Computed values

r2SCAN gives FeIr3 (Pm-3m, No. 221) (remark: not the ground state; doubtful) a density of 19.81 g/cm³, a mean distance to the nearest neighbour of 2.656 Å, a lattice constant a of 3.757 Å and a mean distance from the Fe site to its 12 nearest neighbours of 2.656 Å. In experiments on it, the density is 19.3 g/cm³ (chengdeite, X-ray density) and a = 3.792 Å (chengdeite).

r2SCAN predicts that Cd3SiO (Imma, No. 74) has a density of 6.715 g/cm³, a mean distance to the nearest neighbour of 2.432 Å, a lattice constant a of 6.161 Å, a lattice constant b of 9.198 Å, a lattice constant c of 6.656 Å and a mean distance from the Cd site to its 2 nearest neighbours of 2.397 Å.

r2SCAN predicts that Ba2Nb3O8 (C2/m) has a density of 5.583 g/cm³, a mean distance to the nearest neighbour of 2.115 Å, a lattice constant a of 12.58 Å, a lattice constant b of 6.391 Å, a lattice constant c of 5.339 Å and a β of the conventional cell of 109.2 °.

r2SCAN gives Cr8Pt (I4/mmm, No. 139) a density of 9.485 g/cm³, a mean distance to the nearest neighbour of 2.391 Å, a lattice constant a of 8.627 Å, a lattice constant c of 2.874 Å and a mean distance from the Cr site to its 14 nearest neighbours of 2.648 Å.

r2SCAN predicts that ordered WMo2Al0.5Ga0.5 (P-1, No. 2) (ordered, space group P-1) has a density of 11.60 g/cm³, a mean distance to the nearest neighbour of 2.544 Å, a lattice constant a of 6.976 Å, a lattice constant b of 7.018 Å and a lattice constant c of 8.575 Å.

r2SCAN predicts that Hf4Zn2Ga5 (P2/m, No. 10) has a density of 10.42 g/cm³, a mean distance to the nearest neighbour of 2.670 Å, a lattice constant a of 6.932 Å, a lattice constant b of 3.040 Å, a lattice constant c of 9.051 Å and a β of the conventional cell of 94.65 °.

r2SCAN gives YScCTe (P63mc) a density of 5.578 g/cm³, a mean distance to the nearest neighbour of 2.596 Å, a lattice constant a of 3.730 Å, a lattice constant c of 13.52 Å and a mean distance from the Te site to its 6 nearest neighbours of 3.032 Å.

PBEsol predicts that FeCu3C6N6 (P-31m) (-1.5% biaxial strain in the (11-20) plane) has a density of 2.550 g/cm³, a mean distance to the nearest neighbour of 1.330 Å, a shortest distance from Fe to its first shell of neighbours of 1.856 Å and a longest distance from Fe to its first shell of neighbours of 1.857 Å.

r2SCAN gives NbW4CrN6 (P-6m2, No. 187) (opposite spins on successive (10-10) layers) a density of 12.95 g/cm³ and a mean distance to the nearest neighbour of 2.141 Å.

r2SCAN predicts that MgCu5S3Te3 (P3m1, No. 156) has a density of 5.270 g/cm³, a mean distance to the nearest neighbour of 2.337 Å, a lattice constant a of 3.795 Å, a lattice constant c of 20.74 Å and a mean distance from the Cu site to its 4 nearest neighbours of 2.401 Å.

PBEsol predicts that ordered Zr2Zn0.5Cd0.5 (P4/nmm, No. 129) has a density of 7.341 g/cm³, a mean distance to the nearest neighbour of 2.988 Å, a lattice constant a of 3.080 Å, a lattice constant c of 25.89 Å and a mean distance from the Zr site to its first shell of neighbours of 3.135 Å.

PBEsol predicts that ordered Zn0.75Hg0.25S0.75Se0.25 (Amm2, No. 38) has a density of 5.528 g/cm³, a mean distance to the nearest neighbour of 2.360 Å, a lattice constant a of 3.916 Å, a lattice constant b of 7.868 Å, a lattice constant c of 11.15 Å and a mean distance from the Zn site to its 4 nearest neighbours of 2.371 Å.

r2SCAN gives Zn2Hg3SSe4 (R3m) a density of 6.886 g/cm³, a mean distance to the nearest neighbour of 2.520 Å, a lattice constant a of 4.166 Å, a lattice constant c of 52.00 Å and a mean distance from the Zn site to its 4 nearest neighbours of 2.483 Å.

HSE06 predicts that KAgC2 (P4_2/mmc, No. 131) has a density of 2.705 g/cm³, a mean distance to the nearest neighbour of 1.946 Å, a lattice constant a of 5.255 Å and a mean distance from the K site to its 8 nearest neighbours of 3.301 Å.

r2SCAN gives NbCu3 (Fm-3m, No. 225) a density of 8.957 g/cm³, a mean distance to the nearest neighbour of 2.575 Å, a lattice constant a of 5.946 Å and a mean distance from the Nb site to its 8 nearest neighbours of 2.575 Å.

r2SCAN+rVV10 gives ZrV3Se8 (R-3m, No. 166) a density of 5.417 g/cm³, a mean distance to the nearest neighbour of 2.532 Å, a lattice constant a of 6.993 Å, a lattice constant c of 19.02 Å and a mean distance from the V site to its 6 nearest neighbours of 2.524 Å.